DFT results

crystal	symmetry	case	measured	functional	remark	result
brunogeierite (iron(II) orthogermanate)	-	-	-	DFT (LDA)	-	net spin moment 1.14 μB/atom
HgZnSeTe	P3m1	-	-	DFT (r2SCAN)	-	volume per atom 29.0 Å³/atom
Cd4SSe3	Cm	(010) surface, 4.3 Å film	-	DFT-PBEsol	-	E_vac − E_CBM 3.75 eV
HfZrSiO6	P2	-	-	DFT-PBE	-	volume per atom 21.0 Å³/atom
SnZrHfSe6	Cm	-	-	PBE+D3(BJ)	-	unit cell dimension a 13.89 angstrom; lattice constant b 3.757 angstrom; c 8.895 angstrom; density 6.360 g cm⁻³; mean nearest-neighbour (NN) spacing 2.662 angstrom; interaxial angle β in the conventional cell 104.1 degrees
WSSe	-	2D sheet	-	DFT-PBE	doubtful	E_vac − E_CBM 3.36 eV
zinc-blende Si0.5Ge0.5	F-43m	(110) surface plane, H-capped slab of thickness 4.0 Å	-	hybrid DFT (HSE06)	-	calculated minimum vertical band gap 2.967 eV
GaInCu2O4	P-3m1	-	-	hybrid DFT (HSE06)	-	calculated E_gap 1.84 eV
SnMgO2	Pm	Al_Mg center (site 2 of 3), 1-in-6 replacement	-	r2SCAN+rVV10	doubtful	calculated largest spacing between adjacent energy levels near the Fermi level 1.558 eV
VTi2C3	Immm	(001) surface plane, t_film = 9.0 Å	-	DFT (LDA)	-	work function φ 3.49 eV
MoTaS2Te2	P-6m2	Nb_Ta center, 1-in-4 replacement	-	PBE+D3(BJ)	-	energy of substitution -0.37 eV
Sn4ZrHfS8Se4	Cm	-	-	r2SCAN+rVV10	doubtful: it includes the strain energy of another functional's geometry	HfSn2S4Se2–ZrSn2S4Se2 mixing energy (P3m1 endmembers as reference) 0.023 meV/atom
Ag3As	P63/mmc	neutral As vacancy, 24-atom cell	-	DFT (r2SCAN)	-	avg. 1NN radial relaxation around the defect (+ outward, − inward) -0.049 angstrom; greatest distance moved by any host atom 0.065 angstrom
α-LiSiNO	-	(100) surface plane, t_film = 10.4 Å	-	PET-OMat-S+D3(BJ) (machine-learned potential)	-	surface formation energy 1.97 J m⁻²
NiAl3	Pm-3m	(111) surface plane, t_film = 13.3 Å	-	DFT-PBEsol	-	work function φ 4.08 eV
ordered Sn0.25Si0.25Ge0.5	Pmn21	(100) surface plane, H-capped slab of thickness 6.2 Å	-	DFT-PBE	-	calculated minimum vertical band gap 1.401 eV
fcc aluminium	-	H_i⁰ center, 27-site supercell, all Δμ = 0 relative to the elemental phases	-	optB86b-vdW	doubtful: it includes the strain energy of another functional's geometry	ΔEf 0.75 eV
orthorhombic mercury monoxide	-	N_O center, 1-in-16 replacement	-	DFT (LDA)	doubtful: it includes the strain energy of another functional's geometry	energy of substitution 3.44 eV
ZrHfSeTe3	P3m1	As_Te center (site 2 of 6), 1-in-18 replacement	-	PBE+D3(BJ)	-	DOS near EF (about ±0.4 eV) 0.297 states/eV per atom
FeGa3 (iron trigallide)	P42/mnm	(001) surface plane, t_film = 16.2 Å	-	MACE-MPA-0 (machine-learned potential)	-	surface formation energy 1.27 J m⁻²
CrSr3N3	P63/m	(0001) surface plane, t_film = 10.5 Å	-	PET-OMat-S (machine-learned potential)	-	surface formation energy 0.46 J m⁻²
MgSnN2 (magnesium tin nitride)	P-6m2	C_N center (next to 3 Mg and 2 Sn), 1-in-16 replacement	-	DFT-PBE	doubtful	DOS near EF (about ±0.4 eV) 0.190 states/eV per atom
ordered Ga0.5Al0.5P	P-4m2	(100) surface plane, t_film = 17.5 Å	-	DFT-PBEsol	-	E_vac − E_CBM 4.47 eV
ordered Ge0.5Si0.5C	P-4m2	-	-	hybrid DFT (HSE06)	-	calculated largest spacing between adjacent energy levels near the Fermi level 2.325 eV; calculated energy of the lowest unoccupied state relative to the highest occupied state 2.325 eV
VWO4	Cmmm	(100) surface plane, t_film = 13.3 Å	-	DFT-PBE	-	surface formation energy 0.79 J m⁻²
TiO2 (titanium(IV) oxide)	Pnma	(001) surface plane, t_film = 13.5 Å	TiO2 (rutile, P42/mnm): mean surface energy 2.2 J/m² (calorimetry)	SCAN	doubtful: it includes the strain energy of another functional's geometry	surface formation energy 0.86 J m⁻²
MnP-type nickel monogermanide	-	(010) surface plane, t_film = 3.5 Å	-	DFT (r2SCAN)	-	work function φ 5.03 eV
Cu4Al3	R-3m	-	-	MACE-MPA-0 (machine-learned potential)	-	wavenumber of the lowest-lying optical phonon at the Brillouin zone centre (negative if imaginary) 52.92 cm-1
AgAu2	P-3m1	-	-	DFT-PBEsol	-	DOS near EF (about ±0.2 eV) 0.270 states/eV per atom; Fermi-surface average of vF 12.87 10⁵ m/s
CuNi	C2/m	(100) surface plane, t_film = 13.6 Å	-	EAM (force field)	-	surface formation energy 1.86 J m⁻²
Sn2Pt3PdTi4Si2	Cmm2	-	-	PET-OMAD-S (machine-learned potential)	-	bulk modulus K 151 GPa
Cu2AgNi	I-4m2	(100) surface plane, t_film = 7.4 Å	-	DFT (LDA)	doubtful: it includes the strain energy of another functional's geometry	surface formation energy 1.89 J m⁻²